| crystal | space group | functional | result |
|---|---|---|---|
| Ag-Cu compound AgCu8 | I4/mmm | GFN1-xTB (tight binding) | volume 14.5 Å3/atom |
| titanium platinum sulfide TiPtS4 | P-3m1 | OFR2 | calculated energy band gap 0.22 eV |
| Ti2CN4 | P-3m1 | DFT (r2SCAN) | volume 10.5 Å3/atom |
| La-Sc-Pt-Zn compound LaScPt2Zn | F222 | PBEsol+SOC | density of states within about 0.4 eV of the Fermi energy 0.668 states/eV per atom |